At the DFT (PBEsol) level, orthorhombic Na3Li3TePo2 [#44] (uniaxial [001] strain of +1.5%) shows a strain energy per atom of 0.561 meV per atom and a uniaxial stress σ (positive in tension) of 0.417 GPa.